Computed values

Crystal & Symmetry & Case & Functional & Remark & Result \\
\hline
BaZnGa2Al & I-4m2 & +2% uniaxial strain along [001] & HSE03+SOC & - & calculated energy gap 0.00 eV \\
CuIr$_{3}$ & Cmmm & - & rev-vdW-DF2 & - & electronic density of states near the Fermi level (within about 0.2 eV) 1.585 states/eV per atom; average Fermi velocity 3.105 10⁵ m/s \\
Sn$_{2}$AsS & R-3m & uniaxial [11-20] strain of -2.4% & r2SCAN meta-GGA & doubtful & elastic strain energy 2.009 meV per atom \\
LaTeCl & P63mc & - & PET-OMAD-S+D3(BJ) (machine-learned potential) & - & elastic constant C$_{44}$ 35.77 GPa; VRH Poisson's ratio 0.263 \\
AuMg$_{4}$ & I4/mmm & - & r2SCAN meta-GGA & - & lowest zone-center optical phonon frequency (negative if imaginary) 81.92 cm⁻¹ \\
WVSiGe & Pmm2 & - & HSE06 hybrid DFT & - & electronic density of states near the Fermi level (within about 0.2 eV) 0.425 states/eV per atom \\
Nb$_{3}$WO$_{8}$ & Pm-3m & uniaxial [111] strain of +0.8% & DFT (PBEsol) & without LO-TO splitting & top zone-centre optical mode 552 cm⁻¹ \\
Ti$_{3}$Ag & Pm-3n & (001) biaxial strain, ε = -3% & r2SCAN meta-GGA & - & density 6.488 g cm⁻³; mean nearest-neighbour (NN) spacing 2.573 angstrom; smallest first-neighbour distance of titanium 2.447 angstrom; longest Ti–neighbour distance in the first coordination sphere 3.162 angstrom; (001) out-of-plane strain 2.211 % \\